r²SCAN run on LaCsTe2O8 (P-3m1) (remark: doubtful) finished: hole mass (harmonic mean over directions) = 2.716 m_e
MS-PBEl run on ordered OsSi0.75Ge0.25 (R3) finished: hole mass (harmonic mean over directions) = 1.128 m_e
r²SCAN+D3(BJ)-ATM+SOC run on In2AlGaSSe3 (Cm) finished: hole mass (harmonic mean over directions) = 0.365 m_e
r²SCAN run on K2Cu2SeS (C2/m) finished: hole mass (harmonic mean over directions) = 0.273 m_e, highest zone-centre vibration of the computed cell = 295.1 cm⁻¹, energy of mixing from KCuSe and KCuS in the P63/mmc structure = 2.303 meV/atom